Simulation summary

* MoO2F2(a) → MoO2F(a) + F(a) on the Mo(110) surface with a preadsorbed boron density of 23.2 atoms/nm², 1.12 nm² of surface per periodic cell: harmonic transition-state theory on optB88-vdW//rev-vdW-DF2 (remark: the same calculation in rev-vdW-DF2 missed its lab check on clean surfaces' barriers; may be too fast, as any rise to the separated fragments isn't counted) log10 of the forward rate constant in s⁻¹ at 200 °C 9.1, log10 of the forward rate constant in s⁻¹ at 300 °C 9.6, log10 of the forward rate constant in s⁻¹ at 400 °C 10.0, log10 of the reactive sticking probability at 300 °C -2.5